First-principles data

When a Ga atom (with a share of the trapped electrons; neighbours O at 1.90, 1.91 and 1.91 Å; nearest metal Ga at 2.47 Å; 1.51 Å from the defect) at an O vacancy with one H 2.8 Å away (charge -1; as H on metal; the missing O was bonded to 3 Ga; the metals nearest to the vacant site are Ga at 1.5 Å, Ga at 1.6 Å, Ga at 2.3 Å, Ga at 2.9 Å and Ga at 3.1 Å) in amorphous ternary oxide containing gallium and zinc in a mole ratio of 5 to 1 is calculated with HSE06 on r2SCAN geometries (remark: such values missed their lab check; a learned potential made the glass; metals trap two of the electrons), the C_Q(⁷¹Ga) is -18.7 MHz and the EFG asymmetry parameter η is 0.25. When a Ga atom (bonded to 4 O; to 5 O without the defect; 2.16 Å from the defect) at an O vacancy (charge +2; the missing O was bonded to 3 Ga; nearest metals Ga at 1.9 Å, Ga at 2.2 Å, Ga at 2.6 Å, In at 2.8 Å and Ga at 3.1 Å) in amorphous ternary oxide containing indium and gallium in a mole ratio of 1 to 2 is calculated with r²SCAN (remark: such values missed their lab check; a learned potential made the glass; includes a lasting rearrangement of the glass; the sign means little, as η is near 1), the C_Q(⁷¹Ga) is -22.0 MHz and the EFG asymmetry parameter η is 0.91.